{"compound": "Mg2SrH6", "space_group": "P-31m", "method": "DFT-r2SCAN", "volume [Å³/atom]": 13.0}